DFT results

With LAK on r²SCAN geometries, we obtain for a Ga atom (bonded to 6 O; 3.57 Å from the defect) at interstitial H (charge -1; as a hydroxyl; nearest metals Ga at 2.5 Å, Ga at 2.5 Å, Ga at 2.6 Å, Ga at 2.7 Å and Ga at 2.7 Å) in glassy Ga₂O₃ (remark: such values missed their lab check; a learned potential made the glass; metals trap two of the electrons, and in HSE06 such forms are almost never as stable as charge +1; includes a lasting rearrangement of the glass) a gallium-71 quadrupolar coupling C_Q of -7.4 MHz.

With B3LYP-D4/C-PCM, we obtain for the wet-etch reaction in which NH₃ in water breaks the Si-Si bond of silicon modeled as a SiH(SiH₃)₂-SiH₃ cluster (extra explicit H2O: 3, etchant: 1 mol/L, pathway: direct, no adduct) (remark: this method missed its lab check) an increase in Gibbs energy at 25 °C across the pair of points setting the barrier in ωB97M-V of 148.3 kJ/mol.

Calculations on an In atom (bonded to 5 O; 2.51 Å from the defect) at an O vacancy holding two H (charge +2; as one H on metal and a hydroxyl; the missing O was bonded to 2 In and 2 Zn; nearest metals In at 2.2 Å, In at 2.6 Å, Zn at 2.7 Å, Zn at 3.0 Å and In at 3.8 Å) in In-Ga-Zn oxide (amorphous, 2:1:2 metal atomic ratio) with r²SCAN (remark: not checked against measurements; a learned potential made the glass; the structure isn't a minimum in HSE06; without the cell's charged background, about 0.2 eV higher per unit of positive charge; with the core hole its sign may differ) yield an In 1s BE shift (initial state only) vs. mean In BE of the defect-free film of -0.12 eV and an In 1s binding energy shift without final-state effects, relative to the same atom in the absence of the defect of 0.06 eV.

Calculations on the reaction Cl* + H* → HCl(g) (recombinative desorption) at neighbouring atoms of two dimers in one row (Si-Cl and Si-H) on otherwise H-covered Si(001)-2×1 with its in-plane lattice constant strained by −3.0% (2.22 nm² supercell) with transition-state theory on HSE06-D3(BJ)//r²SCAN+rVV10 with a CCSD(T) cluster correction (remark: r2SCAN+rVV10 missed its lab check on barriers; a state with two lone dangling bonds may have a lower, spin-polarized form; the products lie above the transition state; the saddle may be that of another motion) yield a log₁₀ of the first-order rate constant for barrier crossing at 400 °C, in s⁻¹ of -9.0, a log₁₀ of the first-order rate constant for barrier crossing at 600 °C, in s⁻¹ of -3.5, a log₁₀ of the first-order rate constant for barrier crossing at 800 °C, in s⁻¹ of -0.2 and a log₁₀ of the first-order rate constant for barrier crossing at 1000 °C, in s⁻¹ of 2.2.

Calculations on a neutral Si atom on Ge's site in chlorine-passivated germanium (110) surface (1.36 nm² supercell) with r²SCAN+rVV10 (remark: includes the strain of a crowded layer) yield a bond-averaged d(Si–host) for Si in the surface atomic layer of 2.37 Å, a mean Si–host bond length with Si one atomic layer below the topmost layer of 2.38 Å, an average Si–host bond length for Si in the third atomic layer of 2.41 Å, a mean length of the Si atom's bonds to the host (in the fourth atomic layer) of 2.41 Å and a mean bond length ⟨d(Si–host)⟩ for Si at a site in the 6th atomic layer of 2.41 Å.

With HSE06, we obtain for erbium on the hafnium site (Er_Hf) in ordered Hf₀.₅Zr₀.₅O₂ (P1̄) (ordered alloy, chemical potentials referenced to the elemental phases) (remark: a hybrid suits this metal reservoir poorly; the guest's 4f shell is frozen; not checked against measurements) a defect formation energy E^f for a mid-gap Fermi level of 1.10 eV, a lowest-formation-energy charge state at midgap of -1 e, a defect formation energy ΔHD,q (q = +1, EF = EV) of 2.11 eV and a defect formation energy ΔHD,q (q = -1, EF = EV) of 3.83 eV.

Calculations on the Σ15 (5-12)[11-2] symmetric tilt grain boundary in CsCl-type RuAl with r²SCAN (remark: not checked against measurements) yield a work of separation per unit area of 3.70 J/m^2.

With RPBE at r²SCAN's lattice, we obtain for an oxygen vacancy next to a hydrogen interstitial (V_O–Hᵢ) in zirconium silicate (ZrSiO₄) (I4₁/amd) (C1 geometry, q = -1) a d_min(H–Zr) at the defect of 1.942 Å.

With r²SCAN molecular dynamics, we obtain for the recoil ejection of CH3 from the surface of α-cristobalite SiO2(101) with 2.4 OSiMe3 and 2.4 OH per nm² (COM kick to CH₃ along the outward normal, E_recoil = 5.055 eV, 1 C-Si bond to slab, group's C at depth 1.00 Å from topmost atom, A_cell = 1.63 nm², T = 0 K, one run) a z(6.68 fs) − z(0) for CH₃ of 0.520 Å, a z(14.52 fs) − z(0) for CH₃ of 1.03 Å, a z(24.44 fs) − z(0) for CH₃ of 1.52 Å, a z(39.26 fs) − z(0) for CH₃ of 2.03 Å, a z(58.76 fs) − z(0) for CH₃ of 2.52 Å and a z(82.76 fs) − z(0) for CH₃ of 3.01 Å.

With ωB97M-V/SMD//B3LYP-D4, we obtain for the intermediate in the aqueous oxidation of the Ge-Si bond of Ge(SiH3)2(OH)-SiH3 (a cluster model of SiGe) by peracetic acid (3 further explicit waters, etchant at 1 mol/L, multistep oxidation; at this point: with the bond whole) a bond order (Wiberg) of the Ge–Si linkage to the departing fragment of 0.86, an IAO net charge q(Ge) of the central atom of 0.20 e and a q_IAO(leaving Si) of 0.61 e.

With scalar-relativistic r²SCAN, we obtain for an isolated neutral Li–Sc atom pair (lowest electronic state found, positive when Sc carries the partial positive charge) a dipole moment at a separation of 2.2 Å of -1.53 D and a dipole moment at a separation of 2.4 Å of -1.74 D.

With transition-state theory on rev-vdW-DF2//r²SCAN+rVV10, we obtain for the reaction O-H* + MoCl5 → O-MoCl4* + HCl at a full inhibitor layer of iodoethane (bound by EtI + H* → C2H5* + HI; 4.5 per nm²), less one molecule per cell, on amorphous Al₂O₃ with 7.2 OH per 100 Å² of surface (10 Pa gas pressure, 1.11 nm² cell) (remark: not checked against measurements; one patch of a glass that a learned potential made; the slab has a lower form; with estimated vibrations) a log10 of the net rate per site in s⁻¹ at 250 °C, ignoring competing reactions of -2.3, a log10 of the net rate per site in s⁻¹ at 400 °C, ignoring competing reactions of -2.0 and a log10 of the net rate per site in s⁻¹ at 550 °C, ignoring competing reactions of -1.8.

Calculations on the gas-phase dissociation AlMe2(CH2Ph)⁺ → AlMe2 + CH2Ph⁺ with ωB97M-V//ωB97X-D3(BJ) (remark: not checked against measurements) yield an energy change on dissociation at 0 K of 2.78 eV.

With rev-vdW-DF2, we obtain for the elementary step MoO₂F* → MoO₂* + F* on C-covered Mo(110) with 7.1 preadsorbed C atoms per nm² (supercell area of 1.12 nm²) (remark: the layer has a lower arrangement that the search missed; the barrier may be too high, as the path starts above the reactants' lowest state; the surface itself rearranges; the search may have missed a lower arrangement of the layer; may include a further rebuilding of the surface; DFT didn't follow the whole path) a breaking Mo-F bond distance at the TS of 1.95 Å, a magnitude of the imaginary frequency at the transition state in the rigid-slab approximation of 81 1/cm, a net charge on the adsorbate at the saddle point (Bader partitioning) of -1.23 e and a ZPE(TS) − ZPE(reactant state) of -0.01 eV.

Calculations on parallel-stacked bilayer InSe switched from AbbA BccB to AbbA CaaC by interlayer sliding (-1% in-plane biaxial strain, sites labeled bottom to top, uppercase for anions and lowercase for cations) with r²SCAN+rVV10 (remark: not checked against measurements) yield an in-plane lattice constant held at that of the equally strained single layer of 3.965 Å, an electrostatic potential step change (top − bottom, in vacuum) of 9.0 mV, a 2D ferroelectric polarization (half the magnitude of the out-of-plane dipole change per area on switching) of 0.040 pC/m, an interlayer E_bind of 14.82 meV/Å², a sliding activation barrier Ea of 17.55 meV per unit cell and an interlayer sliding barrier per unit area of 1.289 meV/Å².

Calculations on the aqueous conversion of [Al(C2H5NO2)(OH)(H2O)4]²⁺ (octahedral, singlet, ligand bound by 1 carboxyl O, protonated at amine N) to [Al(C2H4NO2)(H2O)4]²⁺ (octahedral, singlet, ligand bound by 1 amine N and 1 carboxyl O) (balanced by liquid water; ligand, in any protonation state: glycinate) with ωB97M-V/SMD//B3LYP-D4 with 12 explicit outer waters and a learned potential's vibrations (remark: not checked against measurements; unsure by about 10 kJ/mol) yield a ΔG° at 25 °C of 2.0 kJ/mol.